DFT results

* deformation stacking fault I2 on the (0001) basal plane of a random hexagonal close-packed Ru0.833Rh0.167 alloy, without segregation: DFT (r2SCAN) (remark: rough) normal displacement across the fault (positive for expansion) 0.07 Å
* hydrogen interstitial in low-density a-InGaZnO4 with a density of 5.53 g cm⁻³, 168-atom sample no. 8: DD-PBE0 (remark: a learned potential made the glass; the activation energy is too high, to judge by measurements) long-range Em from the lowest-energy site in the +1 charge state 1.61 eV
* ion-pair process e⁻ + AlCl2(NiPr2)(g) → AlCl2⁻(g) + NiPr2⁺(g, rearranged) + e⁻: ωB97M-V//ωB97X-D3(BJ) (remark: not checked against measurements) thermodynamic threshold (T = 0 K) 6.68 eV
* Ru(0001) surface with a 1/4 ML p(2×2) oxygen adlayer in hcp hollow sites, C atom (bonded to H, 2 C and Ru, and to Ru of the surface) of intact adsorbed Ru(EtCp)2, coverage 0.99 per nm²: RPBE ΔSCF on r2SCAN+rVV10 geometries (remark: its lab check passed, but had no case like this) Fermi-referenced C 1s XPS binding energy calibrated to a single measured peak 284.50 eV
* adsorbed Si2H6 on the Ni/Si-terminated (111) surface of NiSi at a cyclopentadienyl precoverage of 1.9 nm⁻², 1.54 nm² cell: rev-vdW-DF2 longest intra-adsorbate Si-H bond length 1.50 Å, Si-Si bond length of the adsorbed species 2.35 Å
* vapor-phase conversion of GeH4 and SiH3N(CH3)2 into GeH3N(CH3)2 and SiH4 by exchange of ligands: ωB97X-D3(BJ) internuclear separation of the reacting Ge–H bond in the first reactant 1.53 Å, Mayer bond order of the reacting Ge-H bond in the first reactant 0.96, Hirshfeld stockholder charge of the first reactant's germanium atom 0.24 e, d(Si–N) of the reacting bond in the second reactant 1.72 Å, Mayer bond order of the reacting Si-N bond in the second reactant 1.11, Hirshfeld charge on Si in the second reactant 0.34 e
* adsorbed Mo(CO)6 on a hydroxylated monoclinic HfO2(-111) slab with 2.3 terminal OH, 2.3 bridging OH and 2.3 H2O per square nanometre, coverage 0.76 per nm², intact: r2SCAN+rVV10 surface deformation energy 0.06 eV, adsorbate contribution to the deformation energy 0.03 eV, interaction energy of the deformed adsorbate and surface -0.76 eV, non-local van der Waals contribution to the adsorption energy -0.42 eV
* amorphous SiO2 surface with Si-CH3 species at an areal density of 4.1 nm⁻², S atom (in a molecule with no bond to the surface; bonded to H and C) of intact adsorbed PhSH, coverage 0.69 per nm²: r2SCAN on r2SCAN+rVV10 geometries (remark: one small patch, and a learned potential made the glass) Bader charge on S in the ground state 0.07 e, Bader charge of S with the core hole (hole charge included) 0.00 e, ΔN_Bader of the adsorbate (core-hole state minus ground state, overestimates charge transfer) 0.07
* tetragonal (P42/nmc) HfO2 with Mg on 3.12% of the cation sites and compensating vacancies on 1.56% of the O sites, clamped to the polar phase's (111) plane at 0% biaxial strain, in its own lowest orientation, one quasi-random Hf31MgO63 cell: DFT-LDA (remark: the same calculation in r2SCAN+rVV10 missed its lab check; the tetragonal cell is distorted, and is tetragonal only on average) mean static relative permittivity at constant strain 30.6, static εzz at fixed strain, z along the film normal and the fourfold axis at about 55° to z 31.1, minimum principal static dielectric constant (clamped, constant strain) 23.2, intermediate principal value of the clamped static dielectric tensor 31.9, largest principal static relative permittivity ε^S 36.9
* α-Al2O3 (space group R-3c, rhombohedral), P substituting for O, charge -1, C2 symmetry: PBEsol at r2SCAN's lattice mean separation of the defect's phosphorus atom from 4 neighbouring aluminum atoms 2.123 Å
* clean Co(0001), reaction [C5H7O2]* + HfCl4 → Cl* + [C5H7O2]HfCl3* at a full inhibitor layer of acetylacetone (enol) (bound by Hacac → C5H7O2* + ½ H2; 2.7 per nm²), less one molecule per cell,, 1.47 nm² cell, gas at 10 Pa: transition-state theory on optB88-vdW//r2SCAN+rVV10 (remark: not checked against measurements; a higher saddle may lie on the way; from a constrained structure, not a true saddle; the product can fall back, so it assumes a further step that takes 1 s; with estimated vibrations) log10 of the net turnover frequency in s⁻¹ at 150 °C, neglecting competing reactions 0.7, log10 of the net turnover frequency in s⁻¹ at 250 °C, neglecting competing reactions 0.8, log10 of the net turnover frequency in s⁻¹ at 350 °C, neglecting competing reactions 0.9
* otherwise Cl-covered Ge(001)-2×1, reaction PH3(g) → PH2* + H* (dissociative adsorption) at the two atoms of one dimer (bare Ge and bare Ge), 2.56 nm² cell: RPBE//r2SCAN+rVV10 (remark: r2SCAN+rVV10 missed its lab check on barriers) transition-state energy relative to the adsorbed state 1.14 eV, ΔETS with reactants at infinite separation as reference 0.35 eV, ΔE‡_rev 1.24 eV
* amorphous-phase Si2N2O, reaction Si-N + HBr → Si-Br + H-N of one molecule with one Si-N bond, at one 1.72 Å bond picked for a low transition state, with the attacked Si bonded to 1 O and 3 N, and the leaving N to 3 Si at angles of 87° and 122° to the bond, at the transition state: r2SCAN+rVV10 (remark: a learned potential made the glass; the highest of 2 saddles; the attacked bond doesn't fully break) imag. freq. (rest of host fixed) 179 cm⁻¹, leaving-group distance d(Si–N_lg) at the attacked Si 1.75 Å, interatomic distance from the attacked Si center to the Br of the reacting molecule 3.27 Å, distance of the transferred hydrogen atom from the molecule's bromine atom 1.58 Å, distance between the leaving-group nitrogen and the transferring hydrogen 1.50 Å
* AlH(CH3)Cl(ads) → AlHCl(ads) + CH3(ads) on mixed-terminated (Al/Rh) RhAl(110): r2SCAN+rVV10//rev-vdW-DF2 (remark: the same calculation in rev-vdW-DF2 missed its lab check) barrier height from the adsorbed reactant to the transition state 0.59 eV, energy of the activated complex relative to the reactant in the gas phase -2.39 eV
* rocksalt-TiN(001)/fcc-Cu(111) interface, listed from the bottom up, matched at 3:5 surface cells, strained by up to 1.7%, each crystal's close-packed rows turned from the last one's by 14°: LAK + Landauer transport (remark: the same calculation in r2SCAN missed its lab check on sharp joins of pure metals; an idealized interface) resistance–area product (RA) 1.51 fΩ m², mean electron reflection probability 1 − ⟨T⟩, incident from the bottom TiN lead 63.0 %, mean probability of electron backscattering into the upper Cu for incidence from that side 62.8 %, Landauer conductance per unit area 0.4163 ×10¹⁵ S/m²
* gas-phase dissociative ionization e⁻ + ZrMeF → ZrMe + F⁺ + 2 e⁻: r2SCAN-D4//ωB97X-D3(BJ) (remark: not checked against measurements; a ground state's spin is unsure) thermodynamic threshold (T = 0 K) 24.34 eV